First-principles data

r²SCAN+rVV10 gives W(CO)6 adsorbed on the clean, buckled-dimer Ge(100)-p(2×2) surface (adsorbed without dissociation, 0.78/nm²) (remark: at best metastable, as a reacted form is lower in r2SCAN+rVV10) a deformation energy of the surface of 0.01 eV, a deformation energy of the adsorbate of 0.01 eV, an interaction energy of the deformed adsorbate and surface of -0.53 eV and a nonlocal dispersion term of the adsorption energy of -0.39 eV.
BEEF-vdW on rescaled rev-vdW-DF2 geometries predicts that one phosphorus atom incorporated on the iridium sublattice of IrSi at 0.8 Å below the silicon-terminated (011) face (P relaxes to an off-site position, axes chosen so that b < a < c) (remark: the same calculation in rev-vdW-DF2 missed its lab check on pure metals; metastable, as the impurity lies lower away from the site; reference state: a whole plane shifted sideways, so it may depend on the slab's size) has a segregation energy (from the like site 3.5 Å deep, negative if this site is favored) of -0.79 eV.
rev-vdW-DF2 gives CH3CH2CH2 adsorbed on Si-terminated PtSi(011) (axes b < a < c) a net Bader charge on the adsorbate of -0.60 e, a work function change on adsorption (one adsorbate per 1.58 nm²) of -0.23 eV and a highest harmonic wavenumber of the adsorbate of 3007 cm-1.
ωB97M-V//r²SCAN+rVV10 gives the reaction InCl2* + F* → In vacancy + InFCl2(g) at a top In atom (originally bonded to 3 O and 3 F) on fluorinated bixbyite In2O3(111), F areal density 3.4 × 10¹⁴ cm⁻² (1.78 nm² surface cell) (remark: not checked against measurements; a state may be metastable) a desorption energy of the etch product of 6.16 eV.
r2SCAN meta-GGA gives an In atom (bonded to 5 O at 2.06 to 2.38 Å) in amorphous 1:1:4 indium-gallium-zinc oxide (quenched, defect-free, sample ID 1) (remark: such values missed their lab check, which had only other elements; a learned potential made the glass) a quadrupole coupling C_Q of ¹¹⁵In of 156 MHz and a field-gradient asymmetry η of 0.27.
r²SCAN+rVV10//rev-vdW-DF2 predicts that CH4 adsorbed on Co/Si-terminated CoSi(100) (remark: the same calculation in rev-vdW-DF2 missed its lab check; the slab's lower magnetic state isn't used) has an adsorption energy (negative if bound) of -0.30 eV.
HSE06 hybrid DFT gives amorphous indium gallium zinc oxide (In:Ga:Zn = 1:3:6 in atomic ratio) with interstitial hydrogen (Fermi energy at EC, chemical potential set by ½H2) (remark: a learned potential made the glass; the activation energy is too high, to judge by measurements) a standard deviation over samples of the lowest formation energy plus long-range migration barrier (charge +1) of 0.08 eV.
rev-vdW-DF2 predicts that the elementary step Al(N(CH3)2)3* + TiF4* → Al(N(CH3)2)3F* + TiF3* on γ-TiAl(110) with Al termination (remark: this method puts whole depositions too far uphill) has a reaction energy (each species adsorbed separately) of 0.64 eV.
PBEsol + defect scattering theory predicts that the Al vacancy in Pd2Al3 in P-3m1, No. 164 (Al 2d site) (remark: not checked against measurements) has a residual resistivity in the dilute limit (averaged over directions) of 14.1 μΩ cm per at.%.
transition-state theory on rev-vdW-DF2 on r²SCAN+rVV10 geometries predicts that one CO2 molecule on free-standing pristine hexagonal bilayer SiO2 (remark: not checked against measurements; rough, by a factor of ten or more; no tunnelling) has a log10 of the rate of crossing the barrier through the sheet in s⁻¹ (per opening, from the gas at 1 bar, 25 °C) of -9.0 and a log10 of the rate of crossing the barrier through the sheet in s⁻¹ (per opening, from the gas at 1 bar, 400 °C) of -1.5.
HSE06 on r²SCAN geometries gives an O atom (bonded to 2 In, 1 Ga and 1 Zn; 2.86 Å from the defect) at an O vacancy holding one H (charge +1; as H on metal; the missing O was bonded to 2 In and 1 Zn; nearest metals In at 1.9 Å, Zn at 2.3 Å, In at 2.6 Å, Ga at 2.9 Å and Ga at 3.3 Å) in amorphous 3:2:1 indium-gallium-zinc oxide (remark: such values missed their lab check; a learned potential made the glass; includes a lasting rearrangement of the glass) a quadrupole coupling C_Q of ¹⁷O of 1.80 MHz.
r²SCAN+rVV10 predicts that Mo(CO)6 adsorbed at the bare (001) face of β-Mo2N (adsorbed without dissociation, 0.69/nm²) (remark: the surface is metastable, as it has a lower form; at best metastable, as a reacted form is lower in r2SCAN+rVV10) has a shortest bond from adsorbate Mo to surface Mo of 2.88 Å, a shortest bond from adsorbate O to surface Mo of 2.12 Å, a shortest bond from adsorbate C to surface Mo of 2.10 Å, a largest change in Mo-C bond length on adsorption of 0.302 Å and a largest change in C-O bond length on adsorption of 0.210 Å.
r2SCAN meta-GGA predicts that the C–Mg complex (C_{Al}–Mg_{Al}) in α-aluminum(III) oxide (charge state 0) has a Bader charge of O (mean over 2 atoms 2.8 Å from the defect's centre) of -1.65 e, a Bader charge of O (one atom 3.1 Å from the defect's centre) of -1.65 e, a Bader charge of O (one atom 3.3 Å from the defect's centre) of -1.66 e, a Bader charge of Al (one atom 3.4 Å from the defect's centre) of 2.51 e, a Bader charge of O (mean over 2 atoms 3.4 Å from the defect's centre) of -1.65 e and a Bader charge of O (one atom 3.9 Å from the defect's centre) of -1.64 e.
ωB97M-V/C-PCM//B3LYP-D4 gives SiH(GeH3)(SiH3)–GeH3 + H2O (aqueous Si–Ge cleavage, SiGe cluster model) (pure water, 3 explicit water molecules added, via the associative pathway) (remark: this method missed its lab check; no saddle was found, so a constrained structure stands in for it) a Gibbs energy of the second transition state relative to the separated reactants (Si-Ge breaks, 25 °C) of 136.0 kJ/mol.
rev-vdW-DF2 gives Cl adatom on clean Cu(111) (surface coverage 1.14 /nm²) a shortest bond from adsorbate Cl to surface Cu of 2.38 Å.
r²SCAN+rVV10 gives the etch step (*Ge)SiCl3 + *Ge-Cl → *Ge-*Ge + SiCl4(g) (SiCl4 leaving, with a neighbour's Cl; once the site has reacted with 2 Cl2; Ge in place of three of the site's Si neighbours) on Si(100)-(2×1), with one Cl on each dimer atom (1.18 nm² cell) (remark: includes the strain of a crowded layer) a zero-point correction to the activation barrier of -0.02 eV.
HSE06 hybrid DFT predicts that near-interface trivalent silicon (two Si back bonds, one O back bond), Hf0.5Zr0.5O2/SiO2 bilayer on Si(001) (0.6 Å beneath the top (001) surface of Si in contact with SiO2, interface 1) (remark: one site in one model; this method failed its lab check) has a vertical level above valence band of Si (charge +1 to 0) of 0.81 eV, a relaxation energy after the vertical transition (charge +1 to 0) of 0.40 eV, a vertical level above valence band of Si (charge 0 to +1) of -0.06 eV, a relaxation energy after the vertical transition (charge 0 to +1) of 0.47 eV and a mass-weighted displacement ΔQ between the charge states (+1/0) of 2.8 amu^½ Å.
r2SCAN meta-GGA gives the Σ17 (223)[1-10] symmetric tilt grain boundary in rock-salt TiN a shortest N-N distance of 2.35 Å, a shortest N-Ti distance of 1.98 Å and a shortest Ti-Ti distance of 2.50 Å.
harmonic transition-state theory on optB88-vdW//rev-vdW-DF2 predicts that the reaction CHOH* → CH* + OH* on Si-terminated NiSi2(111) (remark: the same calculation in rev-vdW-DF2 missed its lab check on barriers) has a log10 of the forward rate constant in s⁻¹ (200 °C) of 6.2, a log10 of the forward rate constant in s⁻¹ (300 °C) of 7.3, a log10 of the forward rate constant in s⁻¹ (400 °C) of 8.1 and a log10 of the backward rate constant in s⁻¹ (300 °C, per site at unit coverages) of -4.9.
LAK on r²SCAN geometries predicts that an O atom (bonded to 2 In and 2 Ga at 1.85 to 2.28 Å) in amorphous 2:3:1 indium-gallium-zinc oxide (quenched, defect-free, sample ID 2) (remark: such values missed their lab check; a learned potential made the glass; the sign means little, as η is near 1) has a quadrupole coupling C_Q of ¹⁷O of 2.22 MHz.
r²SCAN-D4//ωB97X-D3(BJ) predicts that the gas-phase dissociative ionization e⁻ + NHBr2 → NBr2 + H⁺ + 2 e⁻ (remark: not checked against measurements) has a thermochemical threshold energy at 0 K of 16.80 eV.
r²SCAN + T-matrix and Boltzmann transport predicts that a substitutional vanadium impurity at the Si site in 4H-carborundum (4H, Si(k) site, q = +1, defect concentration 1×10²⁰ cm⁻³, free-carrier scattering neglected) (remark: this method missed its lab check on dopants that give free carriers) has a mean phonon-defect scattering rate from the mass change alone (2 THz) of 0.050 ns⁻¹, a mean phonon-defect scattering rate from the mass change alone (3 THz) of 0.29 ns⁻¹, a mean phonon-defect scattering rate from the mass change alone (4 THz) of 1.1 ns⁻¹, a mean phonon-defect scattering rate from the mass change alone (6 THz) of 11 ns⁻¹, a mean phonon-defect scattering rate from the mass change alone (8 THz) of 77 ns⁻¹ and a mean phonon-defect scattering rate from the mass change alone (12 THz) of 37 ns⁻¹.
BEEF-vdW + harmonic transition-state theory on rescaled rev-vdW-DF2 geometries and vibrations gives N diffusion into the Ru(0001) surface (adsorbed nitrogen at 10.5 atoms per nm² (6 per cell), only the most loosely bound atom leaving the adlayer, from its most favorable surface site to its most favorable site at most 2.15 Å below the surface) (remark: not checked against measurements; metastable, as a structure with two adatoms bonded lies lower) a log10 of the rate constant in s⁻¹ (200 °C) of -5.3, a log10 of the rate constant in s⁻¹ (300 °C) of -2.1 and a log10 of the rate constant in s⁻¹ (400 °C) of 0.1.
ωB97M-V//r²SCAN+rVV10 predicts that tetrakis(dimethylamido)molybdenum adsorbed on a-Si3N4 with 4.3 NH2/nm² and 4.3 NH/nm² (1.16 nm² supercell) (remark: not checked against measurements; one patch of a glass that a learned potential made; the reference surface relaxed to a lower form; the slab has a lower form) has a molecular adsorption energy (negative if bound) of -0.95 eV.